NiRuGe₂ (space group P4/mmm); PBEsol; energy of formation: -0.18 eV per atom
AlSrSi (space group P6̄m2); r2SCAN; energy of formation: -0.47 eV per atom